Computed values

We ran GGA-PBE on VMo$_{3}$ (010) [Cmmm] (4.4 Å film) and found that its density of states within about 0.2 eV of the Fermi level is 1.072 states/eV per atom.
We ran rSCAN on ZrTe$_{2}$ [P$\bar{3}$m1] and found that its density of states within about 0.2 eV of the Fermi level is 0.282 states/eV per atom and its mean Fermi velocity is 5.300 10⁵ m/s.
When PdNb$_{2}$S$_{6}$ [C2/m] is calculated with rev-vdW-DF2, the density of states within about 0.2 eV of the Fermi level is 0.161 states/eV per atom.
We ran GGA-PBE on the (010) surface of HfZrSi2 [Pmc21] (15.9 Å film) and found that its density of states within about 0.2 eV of the Fermi level is 0.586 states/eV per atom.
When the (11-20) surface of VWCN [R3m] (6.0 Å film) is calculated with GGA-PBEsol, the density of states within about 0.2 eV of the Fermi level is 0.512 states/eV per atom.
We ran GGA-PBE on ordered W$_{0.5}$Mo$_{0.5}$Si$_{2}$ (100) [Cmmm] (9.1 Å film) and found that its density of states within about 0.2 eV of the Fermi level is 0.487 states/eV per atom.
We ran GGA-PBE on Nb$_{3}$CN$_{2}$ [P$\bar{6}$m2] and found that its density of states within about 0.2 eV of the Fermi level is 0.416 states/eV per atom, its shear modulus (Hill average) is 182.2 GPa, its Young's modulus (Hill average) is 453.5 GPa, its elastic constant C11 is 527.3 GPa, its elastic constant C12 is 195.8 GPa and its elastic constant C13 is 118.5 GPa.
When CuPt-ordered In$_{0.5}$Ga$_{0.5}$Sb is calculated with DFT-LDA (remark: doubtful), the density of states within about 0.2 eV of the Fermi level is 0.027 states/eV per atom.